Computed values

At the r²SCAN+rVV10 level, trimethylchlorosilane (TMCS) adsorbed on clean Nb(110) (molecular adsorbate, areal density 0.81 nm⁻²) (remark: at best metastable, as a reacted form is lower in r2SCAN+rVV10) shows a shortest bond from adsorbate Cl to surface Nb of 2.71 angstrom, a largest change in Si–Cl bond distance upon adsorption of 0.146 angstrom and a largest change in Si–C bond distance upon adsorption of -0.016 angstrom.